Compound & Space group & Case & Functional & Calculated band gap [eV] & measured \\
\hline
ordered Ti₀.₇₅Zr₀.₂₅ & #65 & same cell size and shape as Sc₃Zr & DFT-HSE06 & 0.0 & unstrained Ti0.75Zr0.25 (alloy, α (hcp), P63/mmc): band gap 0 eV (a metal, no gap) \\